First-principles data

Ag2NpI8 (C2/m) was studied in r²SCAN+rVV10, where its band centre from the valence band top (filled shells, I 5p) equals -1.78 eV. LaSiTe3 (P21/c) was studied in r²SCAN+rVV10, where its electrons per atom (filled shells, Te 5p) equals 4.4 and its band centre from the valence band top (filled shells, Te 5p) equals -2.02 eV. (NH<sub>4</sub>)<sub>2</sub>MoCl<sub>6</sub> (C2/m) was studied in r²SCAN+U+rVV10, where its electron mass (along b) equals 1.1 m_e and its electron mass (along c) equals 1.1 m_e. Within r²SCAN, ScNi<sub>2</sub>In (Pmma) is found to have a states at the Fermi level of 0.76 per eV per atom. LaPdIn<sub>2</sub> (Cmcm) was studied in r²SCAN, where its states at the Fermi level equals 0.77 per eV per atom. Within HSE, C<sub>10</sub>H<sub>7</sub>N<sub>3</sub>S<sub>2</sub> (P2<sub>1</sub>/m) is found to have a calculated band gap of 3.3 eV. Within r²SCAN shifted to the HSE06 gap+SOC, K<sub>2</sub>TlLaBr<sub>6</sub> (R3) is found to have a refractive index at 589 nm (across c) of 1.80 and a refractive index at 589 nm (along c) of 1.78. Within r²SCAN, Rh<sub>7</sub>Pt<sub>4</sub>Ga (P-1) is found to have a states at the Fermi level per eV per atom of its element (Rh 4d) of 1.49, a states at the Fermi level per eV per atom of its element (Pt 5d) of 0.89, a states at the Fermi level per eV per atom of its element (Ga 4s) of 0.047 and a states at the Fermi level per eV per atom of its element (Ga 4p) of 0.12. Within r²SCAN, MgNbRuIr (F-43m) is found to have an interband ε2 (0.5 eV) of 30, an interband ε2 (0.75 eV) of 30, an interband ε2 (1 eV) of 32, an interband ε2 (1.25 eV) of 34, an interband ε2 (1.5 eV) of 32 and an interband ε2 (2 eV) of 29. Within r²SCAN+rVV10 shifted to the HSE06 gap, C<sub>12</sub>H<sub>12</sub>Cl<sub>4</sub>N<sub>2</sub>Pd (P-1) is found to have a refractive index at long wavelengths of 1.99, an electronic permittivity of 3.98, a refractive index at 589 nm of 2.18, a birefringence at long wavelengths of 0.547, a birefringence at 589 nm of 0.721 and an onset of direct absorption at 1 per μm of 2.40 eV. Within r²SCAN+rVV10, Cs3Zr2I9 (P63/mmc) is found to have a field gradient Vzz (Zr) of -11.3 ×10²¹ V/m², a field gradient's asymmetry (Zr) of 0.00, a quadrupole coupling size (Zr) of 48.0 MHz and a highest NQR line (Zr) of 14.4 MHz. Within r²SCAN+U, Ce<sub>2</sub>AlVO<sub>6</sub> (P2<sub>1</sub>/c) is found to have a nearest neighbours (Al–O) of 1.88 Å, a nearest neighbours (V–O) of 1.98 Å and a nearest neighbours (Ce–O) of 2.40 Å. Within r²SCAN, SrPdSn<sub>2</sub> (Cmcm) is found to have a bulk modulus of 62 GPa. Within r²SCAN+rVV10 shifted to the HSE06 gap, C<sub>10</sub>H<sub>12</sub>FNO<sub>3</sub> (P2<sub>1</sub>) is found to have a refractive index at 589 nm (perpendicular to the bc plane) of 1.65, a refractive index at 589 nm (along b) of 1.67 and a refractive index at 589 nm (along c) of 1.76. Li2CoGaF8 (Cmmm) was studied in r²SCAN+U, where its mean Bader basin volume (Li) equals 2.9 Å³, its mean Bader basin volume (Co) equals 7.5 Å³, its mean Bader basin volume (Ga) equals 6.6 Å³ and its mean Bader basin volume (F) equals 13.2 Å³. Within r²SCAN, Pt8ZnB2 (C2/m) is found to have an electrons per atom (filled shells, Pt 5d) of 9.0, a band centre from the Fermi level (filled shells, Pt 5d) of -3.43 eV, an electrons per atom (filled shells, Zn 3d) of 10, a band centre from the Fermi level (filled shells, Zn 3d) of -7.25 eV, an electrons per atom (filled shells, B 2p) of 2.4 and a band centre from the Fermi level (filled shells, B 2p) of -5.47 eV. 121Sb Mössbauer spectroscopy of La<sub>5</sub>Ga<sub>4</sub>SnSb<sub>10</sub> (P1) was studied in r²SCAN+rVV10, where its mean isomer shift against InSb equals -0.25 mm/s. Dy5Tl3 (I4/mcm) was studied in r²SCAN, where its electrons per atom (filled shells, Dy 5d) equals 1.9, its band centre from the Fermi level (filled shells, Dy 5d) equals -1.59 eV, its electrons per atom (filled shells, Tl 6s) equals 1.3, its band centre from the Fermi level (filled shells, Tl 6s) equals -6.99 eV, its electrons per atom (filled shells, Tl 6p) equals 2.6 and its band centre from the Fermi level (filled shells, Tl 6p) equals -1.67 eV. Within r²SCAN+rVV10, TiSeS (P2<sub>1</sub>/m) is found to have an interband ε2 (3 eV) of 6.3 and an interband ε2 (5 eV) of 9.1. Ca<sub>12</sub>Be<sub>17</sub>O<sub>29</sub> (F-43m) was studied in r²SCAN, where its electrons per atom (filled shells, O 2p) equals 5.2 and its band centre from the valence band top (filled shells, O 2p) equals -2.21 eV. Within r²SCAN, La<sub>6</sub>ScMg<sub>5</sub> (Cmmm) is found to have an interband ε2 (3 eV) of 9.7 and an interband ε2 (5 eV) of 3.0. Y4AuAsTe2 (P2/m) was studied in r²SCAN+rVV10, where its mean Bader charge (Y) equals 1.74 e, its mean Bader charge (Au) equals -2.12 e, its mean Bader charge (As) equals -1.96 e and its mean Bader charge (Te) equals -1.45 e. Within r²SCAN, ScRhAu<sub>2</sub> (I4/mmm) is found to have a nearest neighbours (Au–Au) of 2.77 Å and a nearest neighbours (Sc–Rh) of 2.77 Å. NbCo3Ga2 (P4/mmm) was studied in r²SCAN, where its colour CIELAB (L*) equals 76, its colour CIELAB (a*) equals -3, its colour CIELAB (b*) equals 4 and its colour CIELAB (C*) equals 5.